## a free-standing (001) film of 4 cation layers cut from monoclinic (P21/c) Hf0.5Zr0.5O2, Hf and Zr in alternate planes, with 2 × (O replaced by 2 F) on each face per 27 Å² cell
r²SCAN+rVV10 results
remark: not checked against measurements
surface stress along the cell's 5.11 Å edge (positive if tensile): -1.01 N/m
surface stress perpendicular to the cell's 5.11 Å edge (positive if tensile): -0.17 N/m
magnitude of the shear surface stress along the cell's 5.11 Å edge: 1.37 N/m